Simulation summary

(101)-oriented alpha-cristobalite SiO2 with 4.9 Q3 Si-OH surface sites per nm², band of the bend of OH bonded to Al (mixed with the symmetric Al-O stretch of OH bonded to Al; skeletal bend at Al bonded to four O; the higher in wavenumber of 2 such; one mode per cell) at the reacting site before the step Al-O-H* + HfCl4 → Al-O-HfCl3* + HCl (earlier: AlMe3 monomer binds at O-H and loses Me as CH4, then H2O replaces the grafted group's Me with OH, releasing CH4 (twice)), 1.6 nm² cell; DFT-PBEsol (remark: not checked against measurements; less sure, as it couples to atoms that were held; rough, from few k-points); infrared intensity (per cell, summed over both in-plane directions) 66 km/mol
otherwise H-covered Si(001)-2×1, band of the Si-Ge stretch of GeH3 bonded to Si (mixed with the motion of the slab's own bonds; one mode per cell) at the reacting site after the step Ge2H6(g) → GeH3* + GeH3* (at the two atoms of one dimer (bare Si and bare Ge)), 2.4 nm² cell; DFT-PBEsol (remark: not checked against measurements; the product may have lower forms; less sure, as it couples to atoms that were held); infrared intensity (per cell, field normal to the surface) 0.0 km/mol